Calculated properties

Formula & Space group & System & Method & Remark & Result \\
\hline
diamond cubic silicon & - & interstitial Mg, q = +1, point group T_d & RPBE at r2SCAN's lattice & may depend on the cell's size and k-points & average distance between the defect Mg atom and 4 neighboring Si atoms 2.512 Å \\
clean (100)-oriented TiN surface & - & Cl atom (in CH3Cl2Si; bonded to Si, and to Ti of the surface; one of 2 alike) of reacted SiMeCl3 (split into CH3Cl2Si (on Ti) and Cl (on Ti)), adsorbed at a surface density of 0.86 × 10¹⁴ per cm² & r2SCAN+rVV10 & other products may be lower & bond length d(Cl-Si) 2.23 Å; chlorine–titanium bond distance to the surface 2.66 Å; height z (z = 0 at the top heavy atom of the adsorbate-free surface) 2.6 Å \\
amorphous In-Ga-Zn oxide (In:Ga:Zn = 1:3:2) & - & O atom (neighbours Ga at 1.85 Å (which has 4 O), Ga at 1.89 Å (4 O), Ga at 1.98 Å (5 O), In at 2.49 Å (6 O); 2.43 Å from the defect) at an O vacancy (charge +2; the missing O was bonded to 1 In, 2 Ga and 1 Zn; nearest metals In at 2.0 Å, Ga at 2.3 Å, Zn at 2.4 Å, Ga at 2.4 Å and In at 2.7 Å) & r²SCAN & such values missed their lab check; a learned potential made the glass; includes a lasting rearrangement of the glass & C_Q (e²qQ/h) of ¹⁷O 3.72 MHz; asymmetry parameter η of the electric field gradient tensor 0.31 \\
wurtzite AlN & P63mc & interstitial N next to interstitial N, charge +2, Cs symmetry, local vibrational mode: the highest of 4, shared by the defect's N and N & HSE06 at r2SCAN's lattice & - & ν_harm 1541 cm^-1 \\
zircon (ZrSiO4) & - & P-vacancy pair (P_Si–V_Zr), charge 0, spin 1/2, about C1 symmetry, nucleus: Zr with 8 O at 1.97 to 2.38 Å, 2.38 Å from the atom with the most spin & PBEsol on HSE06 geometries & this charge is never the stable one; the isotropic part lacks core polarization & ⁹¹Zr anisotropic hyperfine coupling constant b (A∥ = a + 2b) 0.43 MHz \\
atomic I adsorbed on Ru(0001) precovered with 2.5 acac per nm² & - & 1.59 nm² cell, acac: acetylacetonate & rev-vdW-DF2 & - & adsorbate net charge from Bader charge analysis -0.22 e; Δφ on adsorption -0.09 eV; highest-frequency harmonic mode of the adsorbate 123 cm^-1 \\
the aqueous conversion of [TaO(HPO4)(OH)3(H2O)]²⁻ (distorted octahedral, singlet, ligand bound by 1 phosphoryl O, protonated at phosphoryl O) to [TaO(PO4)(OH)2(H2O)]²⁻ (octahedral, singlet, ligand bound by 2 phosphoryl O) & - & balanced by liquid water; ligand, in any protonation state: phosphate & r2SCAN-D4/SMD//B3LYP-D4 with no outer waters & not checked against measurements & standard Gibbs energy difference (products − reactants) at 25 °C 9.0 kJ mol⁻¹ \\
4-atom Bi nanocluster on the clean (10-10) face of wurtzite-type ZnO & - & unreacted with the surface & rev-vdW-DF2 & the same calculation in r2SCAN+rVV10 missed its lab check & energy change on going from the flat-lying to the heaped or upright form 0.13 eV \\
orthorhombic antimony selenide & Pnma, orthorhombic & interstitial Pd & r2SCAN+rVV10 with HSE06 band edges & a lower state may be missing; less sure for a partly filled d or f shell; a charge may not be stable & charge-state transition level (4+/2+) referenced to the VBM 0.29 eV; charge-state transition level (4+/2+) under the CBM 1.12 eV \\
amorphous InZnO_x (In/Zn = 2/1) & - & In atom (neighbours O at 2.05, 2.12, 2.14, 2.27 and 2.45 Å; H at 1.87 Å; nearest metal Zn at 3.25 Å; 1.87 Å from the defect) at an O vacancy holding two H (charge +2; as one H on metal and a hydroxyl; the missing O was bonded to 4 In; nearest metals In at 1.9 Å, In at 2.0 Å, In at 2.4 Å, In at 2.6 Å and In at 3.3 Å) & r²SCAN & such values missed their lab check, which had only other elements; a learned potential made the glass; includes a lasting rearrangement of the glass & ¹¹⁵In quadrupole coupling C_Q (eQV_zz/h) -218 MHz; asymmetry parameter η of the electric field gradient tensor 0.42 \\
bare Ag(111) & - & ordered monolayer of the thiol C11H24OS (R-SH → RS* + ½ H2, R = 11-hydroxyundecyl), 3.97 molecules per nm², 2 per cell & optB88-vdW on rev-vdW-DF2 geometries & this kind of calculation missed its lab check; without the metal adatoms that real thiolates bind; such changes were mostly too negative; noisy by about 0.05 eV & ΔWF upon coating -0.34 eV \\
amorphous phase of GeSe & - & one N2 molecule, at one cell's bottleneck, in a ring of 10 Ge and 6 Se atoms, centred 2.32 Å from the nearest atom of the undisturbed glass, closest contact N to Se 2.79 Å & PBE0-D3(BJ) on r2SCAN+rVV10 geometries & not checked against measurements; a learned potential made the glass & permeation activation energy E_P (maximum along the most favorable pathway through the glass, measured from the free gas) 0.93 eV; energy barrier for diffusion along the easiest path through the glass (highest point minus lowest-energy site) 1.21 eV \\
(10-14) facet of MgCl2 & - & reaction Mg(CNCH3)* + CNCH3(g) → Mg(CNCH3)2* at a top Mg atom (originally bonded to 5 Cl), in-plane supercell area: 1.56 nm2 & rev-vdW-DF2//r2SCAN+rVV10 & not checked against measurements; a state may be metastable & reaction energy of the ligand's uptake -0.44 eV \\
zinc-blende InP & F-43m & C on P's site next to C on P's site, in its lowest form at each charge & r²SCAN & - & P_min (q = +2, E_F at VBM), lowest principal value of the elastic dipole tensor P_ij (P > 0 for expansion) -4.5 eV; intermediate principal double-force moment of the defect (elastic dipole, positive = expansive), charge +2, Fermi level at the top of the valence band -1.6 eV; largest eigenvalue of the defect force-dipole tensor at charge +2, with the Fermi level at the valence band edge (positive when the defect expands the lattice) -0.3 eV \\
theta-alumina & C2/m, monoclinic & Hf-N pair (Hf_Al–N_O), charge -1, spin 1/2, on the Al site with 6 O at a mean 1.93 Å and the O site with 4 Al at a mean 1.93 Å, about Cs symmetry, nucleus: Al with 4 O at 1.75 to 1.80 Å, 2.98 Å from the atom with the most spin, mean of 2 alike & DD-PBE0 on HSE06 geometries & the isotropic part lacks core polarization & isotropic component of the aluminum-27 hyperfine interaction 29.4 MHz; ²⁷Al anisotropic hyperfine constant b (A∥ = a + 2b) 7.77 MHz \\
amorphous In-Ga-Zn oxide (In:Ga:Zn = 2:3:1) & - & Ga atom (bonded to 5 O; 3.31 Å from the defect) at an O vacancy with one H 5.5 Å away (charge +1; as H on metal; the missing O was bonded to 1 In and 2 Ga; the metals nearest to the vacant site are Ga at 1.8 Å, Ga at 2.1 Å, In at 2.3 Å, Ga at 2.8 Å and Ga at 3.3 Å) & r²SCAN & such values missed their lab check; a learned potential made the glass & ⁷¹Ga QCC (C_Q) -15.4 MHz; asymmetry parameter η of the electric field gradient tensor 0.82 \\
alpha-quartz germanium dioxide & - & Al-Y pair (Al_Ge–Y_Ge), charge-state-specific ground-state geometry & HSE06 & the pair may not be bound; not checked against measurements & P_min (q = -2, E_F at VBM), lowest principal value of the elastic dipole tensor P_ij (P > 0 for expansion) 2.9 eV; intermediate principal double-force moment of the defect (elastic dipole, positive = expansive), charge -2, Fermi level at the top of the valence band 4.0 eV; largest eigenvalue of the defect force-dipole tensor at charge -2, with the Fermi level at the valence band edge (positive when the defect expands the lattice) 9.1 eV \\
perovskite BaTiO3 with 1 Zn for Ba in 8 formula units & - & stress-free, space group P4mm & r2SCAN+rVV10 & not checked against measurements & maximum displacement of oxygen atoms from their ideal sites 0.09 Å \\
SiH3N(CH3)2* → SiH2N(CH3)2* + H* on the Ni/Si-terminated NiSi(010) surface (lattice parameters b < a < c) & - & - & rev-vdW-DF2 & - & transition-state Si–H bond length for the bond being broken 2.42 Å; imaginary frequency of the transition state (magnitude, rigid slab) 191 cm^-1; net QTAIM charge on the adsorbate in the transition state -0.40 e; ZPE correction to E_a,fwd -0.04 eV \\
Zn at the coherent Cu(111)/bilayer h-BN interface & - & area per solute 0.66 nm², supercell with 1:1 surface cells, rotation angle 0°, in-plane strains in BN of 0.7% and 0.7% & r2SCAN+rVV10 & not checked against measurements; an idealized interface, with no sites tried inside the BN & E_seg^FS, solute from a bulk substitutional site in Cu to the Cu fracture surface (negative = binding) -0.25 eV \\
aqueous scission of the Si-Si bond in Si(OH)F-Si by HF2⁻ together with NH4⁺ on the edge of a 10-atom silicon cage terminated with H, a cluster model of Si (100) & - & extra explicit H2O: 3, etchant: 1 mol/L, preassociated, mechanism: associative & ωB97M-V/SMD//B3LYP-D4 & this method missed its lab check; in ωB97M-V/SMD it lies below a neighboring minimum, so is no barrier from that side & Gibbs free energy of TS3 (2 H transfers) relative to the separated reactants at 25 °C 30.5 kJ mol⁻¹ \\
polar orthorhombic (Pca21) ZrO2 with Ho on 18.8% of the cation sites and compensating vacancies on 4.69% of the O sites & - & stress-free, one quasi-random Zr26Ho6O61 cell & HSE06 & not checked against measurements; the polar phase is strongly distorted; a more distorted form of the stress-free polar phase is lower; 4f levels left out & theoretical VBM–CBM gap (counting any defect levels) 5.03 eV \\
theta-TaN & P-6m2 & Re on Ta's site next to a vacancy of Ta, in the lowest form on its migration path & RPBE & not checked against measurements & solute local moment 0.0 μ_B; change in total magnetic moment due to the defect 0.0 μ_B \\
wurtzite cadmium sulfide & P6_3mc, hexagonal & Re on the Cd site & r2SCAN+rVV10 & this charge state isn't settled & rhenium Bader net charge at a total defect charge of 0 0.94 e \\
clean monoclinic HfO2(001) slab & - & C atom (in CHO2; bonded to H and 2 O) of reacted HCOOH (split into CHO2 (on Hf) and H (on O)), adsorbed at a surface density of 0.95 × 10¹⁴ per cm² & PBEsol ΔSCF on r2SCAN+rVV10 geometries & its lab check passed, but had no case like this; the surface is metastable, as it has a lower form; other products may be lower; less sure, as electrons probably drifted into a level that the hole pulls down & C 1s core-level binding energy (CLBE, from the surface's pre-adsorption vacuum level, aligned to one measured peak) 294.58 eV \\
an extra Rh atom in amorphous Ta2O5 & - & charge +3, Fermi level at mid-gap, mean over cells' lowest sites & DD-PBE0 on r2SCAN geometries & not checked against measurements; a learned potential made the glass & solution energy with a gas-phase Rh atom as reference -3.95 eV \\
bare monoclinic WO3(001) & - & reaction N2H4 → NHNH2* + H* (dissociative adsorption), 1.08 nm² cell & rev-vdW-DF2//r2SCAN+rVV10 & not checked against measurements; charge probably enters the slab's conduction band, so it's sensitive to the k-mesh and method & E_rxn (product vs. separated reactants) -0.51 eV \\
amorphous InGaZnO4 with 6.9 OH per nm² & - & band of the O-H stretch of hydrogen-bonded OH bonded to two Zn (one mode per cell) at the reacting site after the step O-H* + AlMe3 → O-AlMe2* + CH4, 1.2 nm² cell & r2SCAN+rVV10 & not checked against measurements; one small patch, and a learned potential made the glass; the product may have lower forms & IR intensity per cell from the dynamic dipole normal to the surface 25 km/mol \\
rhodium interstitial in amorphous SnO2 & - & E_F at midgap & DD-PBE0 on r2SCAN geometries & not checked against measurements; a learned potential made the glass; charge or spin leaves the guest in some cells; an electronic state is unsure; this method may prefer other sites & energetically favored charge state 3 e \\
ordered Mg0.75Cd0.25Te & P-43m, cubic & Ba on the Mg site, chemically ordered alloy & HSE06 & this charge state isn't settled & minimum Ba–Te interatomic distance in charge state 0 3.26 Å; distance of the Ba atom from the lattice site, charge 0 0.07 Å \\
zirconium disilicide & Cmcm, orthorhombic & free-standing (010) slab, 3.96 nm thick,, 26-atomic-layer slab, Si-terminated on both sides, unrelaxed spacing of 2.14 Å to the subsurface Zr layer & r²SCAN & not checked against measurements & excess energy with respect to bulk at 0 K with diamond-cubic silicon as the reference for surplus atoms 0.111 eV per atom; E_excess/A_nominal at 0 K (surplus atoms vs. diamond Si) 2.11 J m⁻² \\
a Ga vacancy near the interface of Al2O3 on As-terminated In0.5Ga0.5As(001) & - & 2.4 Å into the In0.5Ga0.5As from interface 1, the upper As-terminated (001) face of In0.5Ga0.5As against Al2O3, at a site bonded to 4 As, Fermi level at the VBM of In0.5Ga0.5As, against α-Ga & HISS & one site in one model; includes a wider rearrangement of the stack; the carrier is trapped on other atoms nearby; not converged with the cell's size; a hybrid's energy for a metal is a doubtful reference; not checked against measurements & formation energy of the -2 charge state 3.43 eV \\